Crystal; Symmetry; Case; Method; Quadrupole coupling eQVzz/h of ¹¹⁵In [MHz]; Field-gradient asymmetry η; Net spin on the atom (in its Voronoi cell) [electrons]; Net s spin on the atom (in its PAW sphere) [electrons]; Net p spin on the atom (in its PAW sphere) [electrons]; Net d spin on the atom (in its PAW sphere) [electrons]
bixbyite In2O3; Ia-3; F on O's site next to Zn on In's site, charge +1, spin 1/2, on the In site with 6 O at a mean 2.19 Å, about C1 symmetry, nucleus: In with 6 O at 2.12 to 2.26 Å, 3.86 Å from the atom with the most spin; HSE06; 157; 0.65; -0.004; -0.003; -0.003; 0.001